CoPt2Pd2 (space group I4mm), on the lattice of CoPt2Ni2 / r²SCAN / electronic DOS in a window of about ±0.2 eV centered on the Fermi energy 1.081 states/eV per atom / near-E_F spin polarization -27.40 % / highest spin moment of any atom 2.138 μ_B